SnHPO3 (space group Cc) | r²SCAN+rVV10 | rms displacement at 298 K (Sn, a): 0.106 Å | rms displacement at 298 K (Sn, b): 0.121 Å | rms displacement at 298 K (Sn, c): 0.110 Å | rms displacement at 298 K (H, a): 0.181 Å | rms displacement at 298 K (H, b): 0.173 Å | rms displacement at 298 K (H, c): 0.189 Å
Ga7BN8 (space group Cm), C_N center, site 4b at 0.08 0.28 0.53, in the growth that favours it most | r²SCAN with HSE06 band edges | formation energy with Fermi level at valence band top (charge +3): 0.49 eV
MnV(PO4)2(OH)2 (space group P-1) | r²SCAN with spin–orbit coupling | magnetic anisotropy constant: 0.083 MJ/m³ | magnetic anisotropy energy: 0.043 meV per magnetic atom
Nb6WFe (space group I4/mmm) | r²SCAN with spin–orbit coupling | orbital moments (spins along a, W): -0.007 μB